Relaxed structures from a DFT study of N2H4 adsorbed on bare bixbyite Y2O3(111)

They can include metastable forms and reference structures, such as a clean host or a free molecule. Learned potentials proposed many of the starting structures, and made any amorphous part.

A slab (H4N2O72Y48), relaxed in r2SCAN+rVV10 with the first 40 atoms held:
126
Lattice="14.9658 0 0 -7.4829 12.9608 0 0 0 25" pbc="T T F"
O -0.028 6.558 5
O -1.793 9.699 5
O 1.81 9.658 5.001
O 3.585 6.307 5.317
O -3.818 6.697 5.316
O 0.222 12.912 5.317
O 9.199 3.11 5.449
O 7.665 6.412 5.45
O 10.955 0.029 5.457
O 5.573 3.434 5.451
O 2.027 3.454 5.459
O 9.457 9.473 5.458
Y 7.277 2.026 5.811
Y 9.565 5.29 5.811
Y 5.596 5.64 5.811
Y -0.003 8.639 5.75
Y -1.866 5.791 5.893
Y 3.393 8.45 5.894
Y -1.538 11.675 5.894
Y 11.103 2.109 6.04
Y 3.754 2.286 6.041
Y 1.62 5.535 6.039
Y 7.582 8.562 6.041
Y -3.504 8.785 6.039
Y 1.873 11.597 6.039
Y 0.318 2.337 6.259
Y -5.621 11.512 6.259
Y 5.294 12.068 6.259
O 1.976 0.774 6.368
O 13.301 1.325 6.368
O 7.161 10.857 6.368
O 5.379 0.816 6.641
O 11.563 4.25 6.64
O 5.496 7.889 6.642
O -0.355 4.382 6.806
O 3.86 10.463 6.805
O -3.515 11.072 6.805
O -1.696 7.598 7.076
O 1.743 7.694 7.076
O -0.058 10.624 7.076
O 7.556 2.278 7.978
O 5.678 5.273 7.978
O 9.204 5.394 7.975
O 10.996 1.893 8.214
O 3.627 2.489 8.211
O 7.816 8.576 8.215
O 0.288 2.112 8.437
O 2.006 5.128 8.359
O -4.049 8.655 8.356
O -5.803 11.653 8.437
O 2.028 12.127 8.363
O 5.505 12.155 8.443
Y 2.134 0.877 8.821
Y 5.58 1.342 8.805
Y 13.135 1.409 8.836
Y 11.011 4.157 8.807
Y 5.851 7.459 8.808
Y 7.178 10.672 8.853
Y -0.006 4.32 9.015
Y 7.48 4.316 9.014
Y -3.735 10.796 9.019
Y 3.735 10.797 9.019
Y 9.11 1.173 9.224
Y 3.947 4.479 9.223
Y 1.825 7.227 9.2
Y 9.383 7.295 9.21
Y -2.138 7.771 9.207
Y 0.286 10.919 9.21
O -0.291 6.525 9.59
O 1.963 9.443 9.606
O -1.695 9.946 9.614
O -2.015 3.506 9.682
O 5.447 9.464 9.685
O -3.441 12.954 9.662
O 7.138 0.06 9.823
O 11.333 6.146 9.811
O 3.963 6.744 9.82
O 5.753 3.236 10.056
O 9.28 3.361 10.056
O 7.404 6.35 10.051
O 13.225 0.941 10.965
O 1.686 1.043 10.951
O 7.551 10.97 10.984
O 0.341 4.254 11.229
O -3.988 10.556 11.22
O 3.621 11.134 11.234
O 9.466 0.746 11.394
O 3.395 4.393 11.392
O 9.576 7.81 11.37
O -1.984 7.841 11.639
O 1.657 7.312 11.677
O 0.3 10.735 11.713
Y -0.327 6.302 11.768
Y 2.178 9.534 11.783
Y -1.913 10.082 11.852
Y -3.982 12.842 11.949
Y 7.378 0.07 11.993
Y -1.625 3.102 12
Y 11.206 6.349 11.977
Y 3.856 6.533 11.992
Y 5.615 9.998 11.998
Y 11.572 0.184 12.141
Y 1.855 2.852 12.135
Y 9.365 2.993 12.221
Y 5.396 3.35 12.221
Y 7.683 6.6 12.216
Y 9.054 9.87 12.169
Y -7.475 12.949 12.285
O 7.296 2.225 12.593
O -2.033 5.186 12.597
O 9.389 5.201 12.59
O 5.759 5.525 12.591
O 4.004 8.612 12.586
O -1.996 12.164 12.585
O 3.805 1.952 12.718
O 11.377 2.326 12.725
O 7.257 8.669 12.723
O 0.025 2.075 13.039
O 5.674 11.94 13.045
O -5.658 11.926 13.074
H -4.57 10.821 14.092
N -2.924 9.625 14.259
N -4.356 9.829 14.332
H -2.744 8.664 14.532
H -2.453 10.223 14.936
H -4.683 9.69 15.285

A slab (H4N2O72Y48), relaxed in r2SCAN+rVV10 with the first 40 atoms held:
126
Lattice="14.9658 0 0 -7.4829 12.9608 0 0 0 25" pbc="T T F"
O -0.028 6.558 5
O -1.793 9.699 5
O 1.81 9.658 5.001
O 3.585 6.307 5.317
O -3.818 6.697 5.316
O 0.222 12.912 5.317
O 9.199 3.11 5.449
O 7.665 6.412 5.45
O 10.955 0.029 5.457
O 5.573 3.434 5.451
O 2.027 3.454 5.459
O 9.457 9.473 5.458
Y 7.277 2.026 5.811
Y 9.565 5.29 5.811
Y 5.596 5.64 5.811
Y -0.003 8.639 5.75
Y -1.866 5.791 5.893
Y 3.393 8.45 5.894
Y -1.538 11.675 5.894
Y 11.103 2.109 6.04
Y 3.754 2.286 6.041
Y 1.62 5.535 6.039
Y 7.582 8.562 6.041
Y -3.504 8.785 6.039
Y 1.873 11.597 6.039
Y 0.318 2.337 6.259
Y -5.621 11.512 6.259
Y 5.294 12.068 6.259
O 1.976 0.774 6.368
O 13.301 1.325 6.368
O 7.161 10.857 6.368
O 5.379 0.816 6.641
O 11.563 4.25 6.64
O 5.496 7.889 6.642
O -0.355 4.382 6.806
O 3.86 10.463 6.805
O -3.515 11.072 6.805
O -1.696 7.598 7.076
O 1.743 7.694 7.076
O -0.058 10.624 7.076
O 7.543 2.289 7.973
O 5.671 5.275 7.98
O 9.207 5.412 7.973
O 10.998 1.902 8.212
O 3.63 2.483 8.22
O 7.816 8.576 8.215
O 0.288 2.109 8.441
O 2.01 5.123 8.362
O -4.049 8.656 8.357
O -5.805 11.65 8.44
O 2.034 12.133 8.351
O 5.504 12.157 8.441
Y 2.136 0.877 8.838
Y 5.586 1.329 8.819
Y 11.015 4.166 8.802
Y 5.848 7.459 8.809
Y 7.167 10.671 8.835
Y 13.13 1.409 8.853
Y -0.003 4.314 9.019
Y 7.477 4.325 9.003
Y -3.747 10.801 9.017
Y 3.737 10.805 9.017
Y 9.102 1.181 9.21
Y 3.951 4.471 9.235
Y 1.828 7.219 9.198
Y 9.382 7.302 9.224
Y -2.14 7.764 9.198
Y 0.303 10.936 9.201
O -0.296 6.524 9.595
O 1.975 9.437 9.584
O -1.69 9.95 9.592
O -2.015 3.515 9.682
O 5.44 9.464 9.681
O -3.444 12.943 9.681
O 7.15 0.057 9.83
O 11.335 6.158 9.821
O 3.967 6.739 9.83
O 9.275 3.385 10.031
O 5.767 3.232 10.071
O 7.403 6.359 10.055
O 1.693 1.044 10.966
O 13.217 0.958 10.98
O 7.525 10.982 10.961
O 0.35 4.251 11.233
O -3.977 10.533 11.233
O 3.608 11.131 11.232
O 9.473 0.791 11.348
O 3.407 4.386 11.407
O 9.579 7.831 11.392
O 1.663 7.301 11.666
O -1.979 7.868 11.67
O 0.316 10.716 11.661
Y -0.323 6.297 11.773
Y 2.179 9.517 11.755
Y -1.868 10.091 11.77
Y -1.631 3.098 12.002
Y 11.21 6.363 11.991
Y 3.863 6.527 12
Y 5.595 10.007 11.998
Y -3.979 12.815 11.999
Y 7.433 0.043 12.055
Y 1.863 2.846 12.149
Y 9.009 9.933 12.138
Y 11.514 0.185 12.176
Y 9.371 3.023 12.183
Y 5.413 3.339 12.235
Y 7.683 6.619 12.219
Y 14.946 0.005 12.287
O -2.034 5.188 12.581
O 9.388 5.222 12.587
O 5.767 5.523 12.598
O 3.993 8.614 12.609
O -1.968 12.127 12.586
O 3.82 1.942 12.732
O 7.331 2.225 12.665
O 11.358 2.354 12.741
O 7.25 8.692 12.723
O -5.699 11.904 13.037
O 0.024 2.084 13.052
O 5.659 11.932 13.054
H 8.719 0.991 14.299
N 2.692 12.576 14.348
H 2.758 11.565 14.41
N 1.294 12.936 14.364
H 0.858 12.686 15.249
H 3.183 12.943 15.162

A slab (H4N2O72Y48), relaxed in r2SCAN+rVV10 with the first 40 atoms held:
126
Lattice="14.9658 0 0 -7.4829 12.9608 0 0 0 25" pbc="T T F"
O -0.028 6.558 5
O -1.793 9.699 5
O 1.81 9.658 5.001
O 3.585 6.307 5.317
O -3.818 6.697 5.316
O 0.222 12.912 5.317
O 9.199 3.11 5.449
O 7.665 6.412 5.45
O 10.955 0.029 5.457
O 5.573 3.434 5.451
O 2.027 3.454 5.459
O 9.457 9.473 5.458
Y 7.277 2.026 5.811
Y 9.565 5.29 5.811
Y 5.596 5.64 5.811
Y -0.003 8.639 5.75
Y -1.866 5.791 5.893
Y 3.393 8.45 5.894
Y -1.538 11.675 5.894
Y 11.103 2.109 6.04
Y 3.754 2.286 6.041
Y 1.62 5.535 6.039
Y 7.582 8.562 6.041
Y -3.504 8.785 6.039
Y 1.873 11.597 6.039
Y 0.318 2.337 6.259
Y -5.621 11.512 6.259
Y 5.294 12.068 6.259
O 1.976 0.774 6.368
O 13.301 1.325 6.368
O 7.161 10.857 6.368
O 5.379 0.816 6.641
O 11.563 4.25 6.64
O 5.496 7.889 6.642
O -0.355 4.382 6.806
O 3.86 10.463 6.805
O -3.515 11.072 6.805
O -1.696 7.598 7.076
O 1.743 7.694 7.076
O -0.058 10.624 7.076
O 7.557 2.277 7.979
O 5.678 5.273 7.978
O 9.204 5.393 7.975
O 10.994 1.893 8.215
O 3.627 2.49 8.21
O 7.816 8.576 8.214
O 0.287 2.112 8.436
O 2.005 5.128 8.359
O -4.047 8.655 8.354
O -5.801 11.652 8.438
O 2.027 12.129 8.366
O 5.505 12.154 8.443
Y 2.133 0.878 8.817
Y 5.58 1.344 8.804
Y 13.134 1.408 8.837
Y 11.01 4.155 8.806
Y 5.851 7.459 8.808
Y 7.179 10.672 8.857
Y -0.007 4.32 9.015
Y 7.48 4.318 9.014
Y -3.733 10.795 9.018
Y 3.737 10.797 9.021
Y 9.108 1.173 9.23
Y 3.947 4.48 9.224
Y 1.824 7.228 9.201
Y 9.382 7.298 9.21
Y -2.138 7.768 9.205
Y 0.288 10.92 9.211
O -0.291 6.524 9.593
O 1.964 9.444 9.607
O -1.691 9.943 9.619
O -2.015 3.505 9.681
O 5.448 9.463 9.687
O -3.442 12.954 9.657
O 7.134 0.06 9.828
O 11.334 6.145 9.806
O 3.963 6.744 9.819
O 7.403 6.351 10.05
O 5.753 3.237 10.056
O 9.279 3.363 10.062
O 1.685 1.048 10.946
O 13.223 0.94 10.966
O 7.544 10.973 10.985
O 0.342 4.254 11.229
O -3.976 10.552 11.217
O 3.622 11.135 11.236
O 9.459 0.744 11.403
O 3.395 4.395 11.393
O 9.577 7.809 11.366
O -1.987 7.838 11.637
O 1.657 7.314 11.677
O 0.296 10.733 11.711
Y -0.326 6.301 11.772
Y 2.18 9.535 11.785
Y -1.907 10.063 11.849
Y -3.99 12.846 11.935
Y 7.369 0.068 11.999
Y -1.625 3.099 11.999
Y 11.208 6.348 11.97
Y 3.857 6.535 11.992
Y 5.621 9.999 12.003
Y 11.572 0.183 12.144
Y 1.855 2.853 12.135
Y 9.363 2.994 12.226
Y 5.396 3.354 12.22
Y 7.686 6.609 12.214
Y 9.068 9.888 12.183
Y -7.47 12.946 12.287
O 7.292 2.223 12.596
O -2.034 5.181 12.588
O 9.389 5.207 12.604
O 5.761 5.53 12.589
O 4.006 8.613 12.586
O -2.006 12.151 12.608
O 3.808 1.952 12.711
O 11.375 2.326 12.725
O 7.266 8.676 12.741
O 0.027 2.075 13.039
O 5.675 11.941 13.05
O -5.647 11.921 13.058
H -3.408 10.968 13.971
N -3.218 9.999 14.236
N -4.512 9.36 14.359
H -4.356 8.409 14.675
H -5.066 9.827 15.076
H -2.768 10.057 15.148
